{"formula": "TiVRu2", "sg": "Fm-3m", "xc": "PET-OMAD-S (machine-learned potential)", "energy of mixing from VRu and TiRu in the Pm-3m structure [meV/atom]": 12.34}